Computed values

the gas-phase addition MoO2Br2 + NH3 → MoO(NH2)(OH)Br2 by PW6B95-D3(BJ)//ωB97X-D3(BJ) (remark: not checked against measurements) → enthalpy of reaction at 298 K 23.8 kJ mol⁻¹
intermediate in the gas-phase exchange of ligands between HfI$_4$ and AlH$_3$ to give HfHI$_3$ and AlH$_2$I, on the singlet surface, new bonds made with the old ones still present by r²SCAN-D4//ωB97X-D3(BJ) (remark: not checked against measurements) → ΔH(298 K) relative to separated reactants -110.2 kJ mol⁻¹
Si vacancy on the Lu/Si-terminated (001) surface of CrB-type LuSi, unreconstructed by r2SCAN meta-GGA (remark: not checked against measurements; may include the magnetism of the slab's underside; uses lower magnetic states in which it wasn't relaxed; this ideal face wouldn't be stable in equilibrium) → effective formation energy (stoichiometric bulk reference, 300 °C) 0.98 eV
the gas-phase ligand exchange WOF4 + SiH2Cl2 → WOClF3 + SiH2ClF by transition-state theory with Eckart tunneling on r²SCAN-D4//ωB97X-D3(BJ) (remark: not checked against measurements; part of the path wasn't followed, so the barrier may be higher) → log10 rate constant (cm3 molecule-1 s-1, 100 °C, high-P limit) -22.1, log10 rate constant (cm3 molecule-1 s-1, 200 °C, high-P limit) -20.5, log10 rate constant (cm3 molecule-1 s-1, 300 °C, high-P limit) -19.4, log10 rate constant (cm3 molecule-1 s-1, 400 °C, high-P limit) -18.6